| Formula | Space group | Functional | Result |
|---|---|---|---|
| tetragonal CoGaAlO$_{4}$ | P4$_{1}$ | r2SCAN+U | shear modulus G 102 GPa; tensile modulus 264 GPa; Poisson's ratio 0.29; theoretical density 5.32 g/cm3; B 214 GPa; A^U 0.39 |
| TaOBrCl2 | C2/m | r2SCAN+rVV10 | Ta 5d orbital occupancy per atom 2.6; VBM-referenced center of mass of the occupied Ta 5d partial DOS -3.12 eV; O 2p orbital occupancy per atom 4.8; VBM-referenced center of mass of the occupied O 2p partial DOS -2.73 eV; Br 4p orbital occupancy per atom 5.2; VBM-referenced center of mass of the occupied Br 4p partial DOS -1.08 eV |
| tetragonal Mg$_{2}$TaPt$_{9}$ | P4/mmm | r²SCAN | average Mg Bader charge 1.66 e; average Ta Bader charge 1.88 e; average Pt Bader charge -0.58 e |
| trigonal KAgTeBr$_{6}$ | P312 | r2SCAN+rVV10 | hole eff. mass (ab plane) 4.5 mₑ; c-axis hole effective mass 4.9 mₑ |
| La3Ni2Rh2Ge4 | Immm | r²SCAN | La 5d orbital occupancy per atom 2.0; barycentre of the filled part of the La 5d band referenced to the Fermi energy -2.58 eV; La 4f orbital occupancy per atom 0.2; barycentre of the filled part of the La 4f band referenced to the Fermi energy -1.70 eV; Ni 3d orbital occupancy per atom 8.9; barycentre of the filled part of the Ni 3d band referenced to the Fermi energy -1.96 eV |
| monoclinic MgSb$_{2}$Se$_{4}$ | C2/m | HSE | calculated band gap 1.3 eV |
| rhombohedral AgUSe$_{3}$ | R$\bar{3}$ | r2SCAN+rVV10 | electron effective mass in the ab plane 10 mₑ; effective electron mass in the c direction 6.2 mₑ |
| chalcopyrite-type silver iron sulfide | - | r²SCAN | hole eff. mass (ab plane) 0.96 mₑ; c-axis hole effective mass 1.5 mₑ |
| triclinic C$_{10}$H$_{12}$F$_{6}$FeN$_{4}$O$_{6}$S$_{2}$ | P$\bar{1}$ | r2SCAN+rVV10 shifted to the HSE06 gap | direct optical absorption onset E$_{onset}$ at 1 μm⁻¹ 5.99 eV; calculated onset–gap separation (E$_{onset}$ − E$_{gap}$) 2.15 eV; direct optical absorption onset E$_{onset}$ at 10 μm⁻¹ 6.03 eV; direct contribution to the absorption coefficient at 589 nm 0.00 per μm; photovoltaic efficiency limit of a 0.5 μm film from direct optical transitions 0.0 % |
| monoclinic Ba$_{3}$HfP$_{3}$ | P2$_{1}$/c | HSE | calculated direct band gap 0.26 eV; calculated band gap in the presence of spin-orbit coupling 0.14 eV; calculated minimum direct band gap with spin-orbit coupling 0.26 eV |
| monoclinic C$_{16}$H$_{12}$K$_{2}$O$_{6}$ | P2$_{1}$/c | r2SCAN+rVV10 | ratio of bulk to shear moduli (K/G) 2.50; longitudinal speed of sound 4.71 km/s; v$_{t}$ 2.41 km/s; average sound speed v$_{avg}$ 2.70 km/s; θ$_{Debye}$ 367 K; minimum lattice thermal conductivity 1.1 W/(m K) |
| RbTl(SeO4)2 | R-3 | HSE | calculated direct band gap 3.96 eV; calculated band gap in the presence of spin-orbit coupling 3.81 eV; calculated minimum direct band gap with spin-orbit coupling 3.96 eV |